Calculated properties

[PBE] ordered Al0.75In0.25N (space group P-43m): lattice constant a = 4.558 angstrom